* CuAgZnBr4 (P1, triclinic), P1 order with 67% unlike pairs: DFT-HSE06 (remark: doubtful: it includes the strain energy of another functional's geometry) energy relative to the P222 order 16.23 meV/atom